[a mean-field microkinetic model on r²SCAN+rVV10//rev-vdW-DF2 (worse than guessing on published processes)] thermal ALD cycle Co(Me-amd)2 → SiHCl3 → H2 for CoSi2 on the Si-terminated (111) face of CoSi2, doses: 10 Pa for 2 s then 100 Pa for 10 s then 100 Pa for 10 s, with 5 s purges, Me-amd: N,N'-dimethylacetamidinate (remark: this model missed its lab check; growth from the precursor alone may be false; the precursor already loosens a ligand as it lands; the model has no sink for the precursor's carbon, so any that stays limits growth; the precursor may be bound too weakly, as this method favours another spin; saturation is unsure, as dense layers rebuild the surface; no growth of CoSi2, with solid C favoured; that may be false, as this functional puts deposition too far uphill): net Co growth per cycle (100 °C) = 0.00 atoms/nm², net Si growth per cycle (100 °C) = 0.00 atoms/nm²
[a mean-field microkinetic model on rev-vdW-DF2 (worse than guessing on published processes)] thermal ALD of CoSi on Co/Si-terminated CoSi(100) using Co2(CO)8 and then SiH4, doses: 10 Pa for 2 s then 100 Pa for 10 s, with 5 s purges (remark: this model missed its lab check; growth from the precursor alone may be false; the model has no sink for the precursor's carbon, so any that stays limits growth; unlimited, CVD-like growth from an endless supply of gas, off the film's composition, with solid C favoured): net Co growth per cycle (200 °C) = 7.5 atoms/nm², net Si growth per cycle (200 °C) = 15 atoms/nm², net Co growth per cycle (300 °C) = 4300 atoms/nm², net Si growth per cycle (300 °C) = 8600 atoms/nm², net Co growth per cycle (400 °C) = 160000 atoms/nm², net Si growth per cycle (400 °C) = 310000 atoms/nm²